DFT results

r2SCAN meta-GGA gives an O atom (bonded to 4 In; 2.96 Å from the defect) at interstitial H (charge +1; as a hydroxyl; nearest metals In at 2.4 Å, In at 2.4 Å, In at 2.8 Å, In at 2.9 Å and In at 3.3 Å) in am-In<sub>2</sub>O<sub>3</sub> (remark: such values missed their lab check; a learned potential made the glass) a C_Q(¹⁷O) of 4.36 MHz and an electric field gradient asymmetry parameter of 0.22.

scalar-relativistic r2SCAN predicts that the Se + Ag system (two neutral atoms in free space) (lowest electronic state found, unrestricted calculation) has a difference between the numbers of majority- and minority-spin electrons at 0.3 Å of 1, a difference between the numbers of majority- and minority-spin electrons at 0.4 Å of 1, a difference between the numbers of majority- and minority-spin electrons at 0.45 Å of 1, a difference between the numbers of majority- and minority-spin electrons at 0.5 Å of 1, a difference between the numbers of majority- and minority-spin electrons at 0.6 Å of 1 and a difference between the numbers of majority- and minority-spin electrons at 0.7 Å of 1.

r2SCAN+rVV10 predicts that Gd-doped tetragonal (P42/nmc) Hf<sub>0.5</sub>Zr<sub>0.5</sub>O<sub>2</sub> with Gd on 6.25% of cation sites and compensating vacancies on 1.56% of O sites (epitaxial constraint: polar phase (001), biaxial strain +1%, orientation of lowest energy for this phase, 1 SQS, Hf<sub>15</sub>Zr<sub>15</sub>Gd<sub>2</sub>O<sub>63</sub>) (remark: this method missed its lab check; the tetragonal cell is distorted, and is tetragonal only on average) has a relative energy (polar Pca2_1 film = 0) of 28.6 meV per formula unit.

scalar-relativistic PBE0 gives the Pd + Pt system (two neutral atoms in free space) (classical trajectories on the repulsive branch of the lowest potential curve found, at the stated c.m. energy) (remark: not checked against measurements) a momentum-transfer cross section at 100 eV of 5.24 Å², a momentum-transfer cross section at 300 eV of 3.46 Å², a momentum-transfer cross section at 1000 eV of 2.05 Å² and a momentum-transfer cross section at 3000 eV of 1.17 Å².

r2SCAN+rVV10 gives a C atom (bonded to 3 H and C) of intact adsorbed MeCHO on amorphous HfO<sub>2</sub> with 6.7 OH groups/nm² (surface concentration Γ = 0.84 nm⁻²) (remark: one small patch, and a learned potential made the glass; a bond of the surface opens) an interatomic distance between bonded C and H atoms of 1.09 Å, a C–C bond length of 1.50 Å and a height h above the top non-H atom of the adsorbate-free slab of 0.4 Å.

HSE06 ΔSCF on r2SCAN+rVV10 geometries predicts that an O atom (bonded to C and Si, and to Si of the surface) of intact adsorbed SiMe3(OMe) on clean Si(100)-p(2×2) with buckled dimers (surface concentration Γ = 0.85 nm⁻²) (remark: its lab check passed, but had no case like this; at best metastable, as a reacted form is lower) has a binding energy E<sub>b</sub> of the oxygen 1s level with respect to the vacuum level of the surface without adsorbates (calibrated to one measured line) of 538.88 eV.

RPBE on rescaled r2SCAN geometries gives Al (aluminum) [Fm-3m] a bulk DOS at the Fermi level of 0.411 states/(eV atom).

r2SCAN+rVV10 gives one Sc atom on free-standing monolayer 1H-WS2 with one S vacancy in the upper face (where it lands from above, in a periodic sheet of 80 atoms) a highest occupied level relative to vacuum on the atom side of -4.92 eV and an energy of the lowest unoccupied state referenced to the atom-side vacuum level of -4.27 eV.

r2SCAN+rVV10 predicts that the reaction Al* + MoF6(g) → [1 Mo in Al's place, with 3 F adsorbed]* + AlF3(g) at a top Al atom (originally bonded to 3 O) on pristine amorphous Al<sub>2</sub>O<sub>3</sub> surface (surface unit cell of 1.11 nm²) (remark: not checked against measurements; one patch of a glass that a learned potential made) has an energy change of the conversion reaction of -3.58 eV.

r2SCAN+rVV10 gives bis(cyclopentadienyl)cobalt adsorbed on a full inhibitor layer of (dimethylamino)trimethylsilane (bound by SiMe3(NMe2) + H* → SiC3H9* + C2H7N; 2.8 per nm²) on amorphous SiO<sub>2</sub> with 4.1 OH/nm² (1.45 nm² surface unit cell) (remark: one patch of a glass that a learned potential made; the slab has a lower form) a shortest intermolecular H···H contact (molecule to inhibitor) of 2.19 Å, a height of the precursor Co atom above the topmost heavy atom of the undisturbed layer of 1.5 Å and a net Bader charge of the adsorbed molecule of 0.01 e.

PBE0-D3(BJ) on r2SCAN+rVV10 geometries gives the reaction Si-Si + H2 → Si-H + H-Si of one molecule with one Si-Si bond in hydrogenated amorphous silicon carbide (SiC:H) with 42% H (modelled as Si40C44H60) (at one 2.4 Å bond picked as typical, with the attacked Si bonded to 3 C and 1 Si, and the leaving Si to 1 H, 1 C and 2 Si at angles of 106°, 107° and 115° to the bond) (remark: the same calculation in r2SCAN+rVV10 missed its lab check on reaction energies; the glass is a bond-switching model) a net reaction energy E<sub>rxn</sub> (reference: molecule in vacuum and empty glass matrix, negative values favorable) of 0.77 eV.

CCSD(T)//ωB97X-D3(BJ) gives the reaction GeFI<sub>3</sub>(g) + e⁻ → GeI<sub>3</sub>⁺(g) + F(g) + 2e⁻ (remark: not checked against measurements) a thermochemical onset at 0 K of 12.40 eV.

transition-state theory on CCSD(T)//PBE0-D3(BJ) gives the gas-phase reaction ZnH(NEt2) → ZnH(NHEt) + C2H4 (remark: not checked against measurements) a lg(k∞/s⁻¹) at T = 200 °C of -16.3, a lg(k∞/s⁻¹) at T = 300 °C of -11.1 and a lg(k∞/s⁻¹) at T = 400 °C of -7.3.

r2SCAN meta-GGA gives an O atom (bonded to 2 In and 2 Zn; 3.28 Å from the defect) at interstitial H (charge +1; as a hydroxyl; nearest metals Zn at 2.4 Å, In at 2.5 Å, Zn at 2.8 Å, Zn at 2.9 Å and Ga at 3.2 Å) in low-density a-InGaZnO<sub>4</sub> model with ρ = 4.75 g·cm⁻³ (remark: such values missed their lab check; a learned potential made the glass; includes a lasting rearrangement of the glass) a C_Q(¹⁷O) of 1.99 MHz and an electric field gradient asymmetry parameter of 0.26.

optB88-vdW//r2SCAN+rVV10 predicts that the reaction RuCp2 → C10H9Ru* + H* (by C-H scission; RuCp2 = bis(cyclopentadienyl)ruthenium) at a full inhibitor layer of butylphosphonic acid (bound by BuPO3H2 → PC4H10O3* + ½ H2; 5.7 per nm²), less one molecule per cell, on bare Ru(0001) slab (1.57 nm² surface unit cell) (remark: not checked against measurements; an unconfirmed saddle; the reference layer relaxed to a lower form; the top may be a constrained point on the way into the layer) has a transition-state energy relative to the separated reactants of 1.38 eV, an activation barrier from the adsorbed state of 2.03 eV and a transition-state energy difference between the inhibited and uninhibited surfaces (inhibited − uninhibited, each at its best site) of 2.94 eV.

PBEsol on r2SCAN geometries predicts that slip by [001] on (110) in NiAl (nickel monoaluminide) [Pm-3m] (in-plane biaxial strain of −2% (negative = compressive)) (remark: not checked against measurements) has an unstable stacking fault energy γ<sub>usf</sub> with in-plane relaxation also allowed of 757 mJ/m².

r2SCAN meta-GGA predicts that interstitial H near SiO<sub>2</sub>-covered polar faces of GaN (2.4 Å into the amorphous SiO2 from interface 2, the N face, (000-1), of GaN against SiO2, bonded to 1 O at charge +1, bonded to 1 Ga at charge -1, Fermi level at the VBM of GaN, against H2 molecules) (remark: one site in one model; not checked against measurements) has an E<sub>form</sub>(q = +1) of -2.06 eV.

r2SCAN-D4//rev-vdW-DF2 gives bulk solid HgCl<sub>2</sub> (Pnma molecular crystal, 4 f.u. per primitive cell) (remark: the same calculation in rev-vdW-DF2 missed its lab check on differences between like compounds) a sublimation energy excluding zero-point and thermal contributions of 81.9 kJ mol⁻¹, a sublimation enthalpy ΔH<sub>sub</sub> at 298 K of 78.3 kJ mol⁻¹ and a van der Waals (D4) contribution to the static-lattice sublimation energy of 24.6 kJ mol⁻¹.

r2SCAN+rVV10 predicts that antipolar orthorhombic (Pbca) HfO2 with Sc on 3.12% of the cation sites and Ta on 3.12% of the cation sites (stress-free, one quasi-random Hf30ScTaO64 cell) has an average Bader charge of Sc of 2.14 e, an average Bader charge of Hf of 2.73 e, an average Bader charge of Ta of 3.04 e and an average Bader charge of O of -1.36 e.

PBE0-D4//rev-vdW-DF2 gives the sublimation 1/3 Al3(C4H9O)3Cl6(s) → AlC4Cl2H9O(g) (C4H9O has SMILES CCCC[O-]) (disordered molecular crystal modeled as ordered, space group P-1, 4 formula units in the primitive cell) (remark: the same calculation in rev-vdW-DF2 missed its lab check on differences between like compounds) a sublimation energy excluding zero-point and thermal contributions of 218.6 kJ mol⁻¹ and a Δ<sub>sub</sub>H at 298 K (approximated by static Δ<sub>sub</sub>E − 2RT) of 213.7 kJ mol⁻¹.

PBE0-D3(BJ)//ωB97X-D3(BJ) predicts that gaseous SeH(vinyl) (name: hydrido(vinyl)selenium) (remark: not checked against measurements) has a vertical IE of 8.54 eV and an AIE of 8.44 eV.

DD-r2SCAN gives the vacancy–H complex (Va<sub>B</sub>–H<sub>i</sub>) in c-boron nitride (charge-state-specific ground-state geometry) (remark: not checked against measurements) a (-/2-) double acceptor level above the valence band of 2.95 eV, a ∂(ε(-1/-2) − E<sub>VBM</sub>)/∂P of 3 meV/GPa and a pressure coefficient of the depth of the (-1/-2) charge transition level below the conduction band edge of 0 meV/GPa.

LC-ωPBE-D3(BJ)/SMD//B3LYP-D4 predicts that the aqueous cleavage of the Si-O bond of Si(OH)3-OSO2OH (a cluster model of SiO2 in sulfuric acid) by acid hydrolysis with H3O⁺ (plus 3 explicit H2O, etchant conc. 1 M, proceeding associatively) (remark: this method missed its lab check; probably too high, as the hydronium must stay beside the bond) has a Gibbs energy change ΔG for forming the prereaction complex from the separated reactants at 25 °C of 4.5 kJ mol⁻¹, a Gibbs energy of activation Δ‡G for TS1 measured from the isolated reactants (formation of the Si-O bond, 25 °C) of 33.2 kJ mol⁻¹, a G(adduct intermediate) − G(separated reactants) at 25 °C of 30.4 kJ mol⁻¹, a free-energy change from the separated reactants to the second transition state (Si–O bond scission accompanied by hydrogen transfer) at 25 °C of 29.7 kJ mol⁻¹ and a free energy of the product complex with respect to the isolated reactants at 25 °C of -0.5 kJ mol⁻¹.

RPBE-D3//r2SCAN+rVV10 predicts that CF3COOH adsorbed on hydroxylated monoclinic ZrO2(-111), with 4.5 bridging OH per nm² (coverage 0.75 per nm², intact) (remark: not checked against measurements; at best metastable, as a reacted form is lower in r2SCAN+rVV10; a bond of the surface opens) has an adsorption energy (negative if bound) of -0.75 eV.